- SiO2 in non-crystalline form, reaction Si-O + H2S → Si-SH + H-O of one molecule with one Si-O bond, at one 1.62 Å bond picked as typical, with the attacked Si bonded to 4 O, and the leaving O to 2 Si at an angle of 128° to the bond, at the transition state: r2SCAN+rVV10 (remark: a learned potential made the glass) wavenumber of the imaginary mode with the remaining glass immobilised 356 cm^-1, Si–O distance for the scissile bond (attacked to departing atom) 1.83 Å, interatomic distance from the attacked Si center to the S of the reacting molecule 2.43 Å, S(molecule)–H(transferred) distance 1.65 Å, O(leaving)–H(transferred) distance 1.15 Å
- OH-containing amorphous SiO2 (OH/Si molar ratio 1/6, cell composition Si36O75H6), reaction Si-OH + NH3 → Si-NH2 + H2O of one molecule with one Si-OH bond, at one 1.61 Å bond picked as typical, with the attacked Si bonded to 4 O, and the leaving O to 1 H and 1 Si at an angle of 119° to the bond, at the transition state: r2SCAN+rVV10 (remark: the glass is a bond-switching model) wavenumber of the imaginary mode with the remaining glass immobilised 155 cm^-1, Si–O distance for the scissile bond (attacked to departing atom) 1.87 Å, interatomic distance from the attacked Si center to the N of the reacting molecule 1.81 Å, N(molecule)–H(transferred) distance 1.77 Å, O(leaving)–H(transferred) distance 1.01 Å
- amorphous Si28B6P4O75 (BPSG, 3 B : 2 P : 14 Si), reaction P-O + NH3 → P-NH2 + H-O of one molecule with one P-O bond, at one 1.56 Å bond picked for a low transition state, with the attacked P bonded to 4 O, and the leaving O to 1 B and 1 P at an angle of 110° to the bond, at the transition state: r2SCAN+rVV10 (remark: the glass is a bond-switching model; other bonds change too; the highest of 2 saddles) wavenumber of the imaginary mode with the remaining glass immobilised 1282 cm^-1, P–O distance for the scissile bond (attacked to departing atom) 1.57 Å, interatomic distance from the attacked P center to the N of the reacting molecule 1.87 Å, N(molecule)–H(transferred) distance 1.31 Å, O(leaving)–H(transferred) distance 1.21 Å
- hydrogenated amorphous silicon carbide (SiC:H) with 42% H (modelled as Si40C44H60), reaction Si-CH3 + HF → Si-F + CH4 of one molecule with one Si-CH3 bond, at one 1.85 Å bond picked for a low transition state, with the attacked Si bonded to 4 C, and the leaving C to 3 H and 1 Si at angles of 105°, 111° and 116° to the bond, at the transition state: r2SCAN+rVV10 (remark: the glass is a bond-switching model) wavenumber of the imaginary mode with the remaining glass immobilised 665 cm^-1, Si–C distance for the scissile bond (attacked to departing atom) 2.13 Å, interatomic distance from the attacked Si center to the F of the reacting molecule 2.18 Å, F(molecule)–H(transferred) distance 1.27 Å, C(leaving)–H(transferred) distance 1.28 Å